formula; symmetry; case; theory; electron work function [eV]
ZrTiVMn3; P63mc; (10-10)-oriented surface, non-spin-polarized; GGA-PBEsol; 3.8